Calculated properties

formula, case, method, remark, result
bare monoclinic-phase HfO2 (001) substrate, "surface Hf atom (bonded to 4 O, and to C and F of the adsorbate; 0.8 Å below the adsorbate-free surface's top heavy atom) beside intact adsorbed hexafluorobutadiene, surface coverage 0.95 nm⁻²", PBEsol ΔSCF on r²SCAN+rVV10 geometries, "its lab check passed, but had no case like this; the surface is metastable, as it has a lower form; its calibration, in a metal, may not carry over; at best metastable, as a reacted form is lower; a bond of the surface opens; less sure for a transition metal in a compound", "Hf 4f7/2 BE (vs. E_vac of the adsorbate-free surface, one-point calibration to experiment) 21.67 eV"
GaN(0001) with NH2 and NH3 coadsorbed in a 3:1 ratio and occupying all top-layer Ga sites, "band of the N-H stretch of hydrogen-bonded NH3 bonded to Ga (the 3rd highest in wavenumber of 3 such; 3 modes per cell), computational cell 1.0 nm² in area", r²SCAN+rVV10, not checked against measurements; the slab has an unscreened polarization field, IR intensity per cell with the field normal to the surface 1.8 km/mol
amorphous SiO2 surface carrying 4.1 × 10¹⁴ OH/cm², "loss peak (mostly the antisymmetric deformation of CH3 bonded to N) in the infrared difference spectrum (after less before, reacting groups only, field normal to the surface, 20 cm-1 line width) of the step O-H* + (O)2Hf(NEtMe)2* → (O)3Hf(NEtMe)* + HNEtMe (earlier: Hf(NEtMe)4 binds at O-H and loses NEtMe as HNEtMe, then the grafted group loses NEtMe as HNEtMe to another O-H), computational cell 1.5 nm² in area", r²SCAN+rVV10, "such values missed their lab check in r2SCAN+rVV10; one small patch, and a learned potential made the glass; the product may have lower forms", band position (harmonic approximation) 1463 cm^-1
interstitial O near the interface of amorphous ZrO2 on amorphous SiO2, "0.8 Å into the amorphous ZrO2 from interface 1, bonded to 2 O at charge +2, bonded to 3 Zr at charge -2", DFT (r2SCAN), one site in one model; the defect moves or rebonds away from this site; not converged with the cell's size; its depth differs with its charge; the same calculation in HSE06 missed its lab check, (+2/0) charge transition level above the a-ZrO2 VBM 0.53 eV; (0/-2) charge transition level above the a-ZrO2 VBM 0.91 eV
RuCp2 adsorbed on bare β-Si3N4(10-10), "coverage 0.76 per nm², intact", r²SCAN+rVV10, -, shortest bond from adsorbate Ru to surface Si 2.62 Å; largest Ru-C bond length change upon adsorption 0.088 Å; largest change in carbon-carbon bond length on adsorption -0.017 Å
gas-phase addition MoO2(acac)2 + BH3 → MoH(O)(BH2O)(acac)2, acac: acetylacetonate, ωB97X-D3(BJ), -, B···H distance for the cleaved bond in the product 2.49 Å; BO_Mayer(B–H) of the broken bond in the product 0.00; new Mo–H bond length in the product 1.64 Å; Mayer's bond order for the new molybdenum-hydrogen bond in the reaction product 0.94; new B–O bond length in the product 1.33 Å; Mayer's bond order for the new boron-oxygen bond in the reaction product 1.32
rutile GeO2 (P42/mnm) with H on 2.08% of the O sites (1.5×10²¹ cm⁻³), "periodic array of neutral dopants, at the undoped r2SCAN lattice", DFT (r2SCAN), the same calculation in HSE06 missed its lab check, "Δm*_opt/m*_opt due to SOC (rigid-band undoped host, same electron count) 0.0 %"
amorphous ternary oxide containing indium and gallium in a mole ratio of 1 to 5, "O atom (neighbours Ga at 1.87 Å (which has 4 O), Ga at 1.97 Å (4 O), In at 2.27 Å (5 O), In at 2.47 Å (6 O); 1.48 Å from the defect) at an O vacancy (charge +2; the missing O was bonded to 3 Ga; nearest metals Ga at 1.6 Å, Ga at 2.0 Å, Ga at 2.1 Å, In at 2.9 Å and Ga at 3.6 Å), spectrum broadened by 1 eV, photon energies calibrated using the experimental ZnO peak", r²SCAN with half a core hole, such values missed their lab check; a learned potential made the glass, O K-edge absorption onset at a cross section of 0.25 Mb 532.45 eV; absorption-weighted mean photon energy ⟨E⟩ at the O K edge from 528 to 548 eV 538.71 eV; energy position of peak 1 of 2 in the O K-edge X-ray absorption near-edge structure 534.4 eV; O K-edge photoabsorption peak location (no. 2 of 2) 541.7 eV
"free-standing ZrO2 slab (parent phase: tetragonal P42/nmc, orientation: (100), cation layers: 8)", "Miller indices based on a 3.6 × 3.6 × 5.2 Å unit cell, each surface carrying 3 extra O in peroxide form per 37 Å² cell", r²SCAN+rVV10, not checked against measurements; it may have no barrier to the lower form; only metastable, cation sublattice layer spacing L7–L8 (L1 at the face with the higher vacuum level E_vac) 1.738 Å
polar orthorhombic (Pca21) ZrO2 with Zn on 6.25% of the cation sites and W on 6.25% of the cation sites, "stress-free, one quasi-random Zr28Zn2W2O64 cell, uniform polarization reversal through the tetragonal structure", DFT-LDA, the same calculation in r2SCAN+rVV10 missed its lab check; real films switch at far lower fields, "theoretical intrinsic coercivity from the steepest slope of the polarization-reversal path, forward 5.7 MV/cm; intrinsic E_c from the steepest slope of the path (backward) 9.2 MV/cm"
Ge on Si's site near the interface of SiO2 on Si0.75Ge0.25(001) strained to Si, "5.8 Å into the amorphous SiO2 from interface 1, at a site bonded to 4 O, Fermi level at the VBM of Si0.75Ge0.25, against Ge and Si", hybrid DFT (HSE06), one site in one model; not checked against measurements, E_f (q = 0) 3.68 eV
amorphous ternary oxide containing gallium and zinc in a mole ratio of 1 to 2, "Zn atom (bonded to 4 O; 3.34 Å from the defect) at an O vacancy holding one H (charge -1; as H on metal; the missing O was bonded to 1 Ga and 3 Zn; nearest metals Zn at 1.8 Å, Zn at 1.9 Å, Ga at 2.3 Å, Zn at 2.4 Å and Zn at 3.3 Å)", DFT (r2SCAN), "not checked against measurements; a learned potential made the glass; metals trap two of the electrons, and in HSE06 such forms are almost never as stable as charge +1; includes a lasting rearrangement of the glass; without the cell's charged background, about 0.2 eV higher per unit of positive charge; with the core hole its sign may differ", "initial-state Zn 1s core-level shift (CLS) from the mean Zn binding energy in the defect-free film -0.18 eV; Zn 1s binding energy shift in the initial-state approximation, relative to the same atom without the defect -0.06 eV"
amorphous Ga2O3, "Ga atom (bonded to 5 O; 3.70 Å from the defect) at an O vacancy holding two H (charge +2; as one H on metal and a hydroxyl; the missing O was bonded to 3 Ga; nearest metals Ga at 1.8 Å, Ga at 1.9 Å, Ga at 2.3 Å, Ga at 3.0 Å and Ga at 3.7 Å)", DFT (r2SCAN), "not checked against measurements; a learned potential made the glass; without the cell's charged background, about 0.2 eV higher per unit of positive charge; with the core hole its sign may differ", "initial-state Ga 1s core-level shift (CLS) from the mean Ga binding energy in the defect-free film -0.05 eV; Ga 1s binding energy shift in the initial-state approximation, relative to the same atom without the defect 0.06 eV"
amorphous GeS2, "one NH3 molecule, at one cell's lowest site, centred 2.55 Å from the nearest atom of the undisturbed glass, closest contact N to Ge 2.00 Å", rev-vdW-DF2 on r²SCAN+rVV10 geometries, not checked against measurements; a learned potential made the glass, "E_sol (vs. free gas, < 0 if bound) -1.73 eV"
"thermal ALD of HfN on Hf/N-terminated HfN(100) from HfBr4, then (CH3)3CNH2", "doses: 10 Pa for 2 s then 100 Pa for 10 s, with 5 s purges", a mean-field microkinetic model on optB88-vdW//rev-vdW-DF2 (worse than guessing on published processes), "this model missed its lab check; the model lacks some of a nitride's states, so a lack of growth may be false; no growth of HfN; that may be false, as this functional puts deposition too far uphill", net growth per cycle (GPC) of Hf at 100 °C 0.00 atoms/nm²; net growth per cycle (GPC) of N at 100 °C 0.00 atoms/nm²; net growth per cycle (GPC) of Hf at 200 °C 0.00 atoms/nm²; net growth per cycle (GPC) of N at 200 °C 0.00 atoms/nm²; net growth per cycle (GPC) of Hf at 300 °C 0.00 atoms/nm²; net growth per cycle (GPC) of N at 300 °C 0.00 atoms/nm²
cubic In2O3, "complex of a Ga atom occupying an In lattice site and a N atom occupying an O lattice site, charge +3, spin 1, on the In site with 6 O at a mean 2.19 Å, about C1 symmetry, nucleus: O with 1 N at 1.25 Å and 2 In at 2.44 to 2.48 Å, 1.25 Å from the atom with the most spin", PBEsol on HSE06 geometries, the ground state is unsure, ¹⁷O isotropic hyperfine coupling constant -10.7 MHz; anisotropic part b of the ¹⁷O hyperfine interaction (A∥ = a_iso + 2b) 26.2 MHz; ¹⁷O quadrupolar coupling constant C_Q -6.52 MHz; Voronoi spin population of the atom 0.601 electrons